Simulation summary

With r2SCAN meta-GGA, we obtain for the (Si_C–Ti_Si) defect complex in 4H-SiC (P63mc) (4H polytype, charge +3, Cs symmetry, local vibrational mode: the 4th highest of 6, mostly of atoms other than the defect's Si, in a phonon gap) (remark: its lab check passed, but had no case like this; the ground state's spin is unsure) a harmonic frequency ω of 681 cm-1.